{"compound": "Sn₀.₃₈In₀.₃₆Hf₀.₂₆O₁.₈₂ glass", "method": "r²SCAN", "remark": "a learned potential made the glass", "low-frequency dielectric constant": 17.142}